DFT results

formula & space group & system & method & remark & highest zone-center phonon [cm-1] \\
\hline
Ba2AlNbO6 & Fm-3m & +2% uniaxial strain along [111] & PBEsol & without LO-TO splitting & 747 \\
Ca₄SeTe₃ & Cmmm & - & SevenNet-l3i5 (machine-learned potential) & without LO-TO splitting & 222 \\
PdPbF₆ & R3̄ & +1% biaxial strain in the (0001) plane & PET-MAD-S 1.6+D3(BJ) (machine-learned potential) & without LO-TO splitting & 558 \\
Cs₂CaMgI₂Br₄ & I4/mmm & - & r2SCAN & without LO-TO splitting & 224 \\
Sr₂In₂PAs & P6̄m2 & on the lattice of Sr2Au2PAs & PET-OMat-S (machine-learned potential) & without LO-TO splitting & 274 \\
Cu3AsS4 & P-43m & +1% uniaxial strain along [110] & PET-OMat-S (machine-learned potential) & without LO-TO splitting & 310 \\
FrRbK₂OBr₂ & I4mm & - & PBEsol & without LO-TO splitting & 256 \\
In₂Sc₃N₅ & C2/m & on the lattice of Y2Sc3N5 & LC-ωPBE & without LO-TO splitting & 589 \\
Sc₂InAl₂N₅ & C2/m & - & PBEsol & without LO-TO splitting & 698 \\
MgZn₄S₃Te₂ & Imm2 & - & r2SCAN & without LO-TO splitting & 355 \\
MgMoN2 & P63/mmc & +6.75% shear strain between [0001] and [11-20] & r2SCAN+D3(BJ) & without LO-TO splitting & 825 \\
TiPtAl₅ & P4/mmm & - & PET-OMAD-S (machine-learned potential) & without LO-TO splitting & 346 \\
Zr₂MoAu & P4/mmm & +2.25% shear strain between [100] and [001] & PET-MAD-S 1.6 (machine-learned potential) & without LO-TO splitting & 221 \\
PtIrSi & P4/nmm & - & PBEsol & without LO-TO splitting & 487 \\
TiSi₃C₄ & P3m1 & - & GFN1-xTB (tight binding) & without LO-TO splitting & 790 \\
MoAu3 & R-3m & - & EAM (force field) & without LO-TO splitting & 156 \\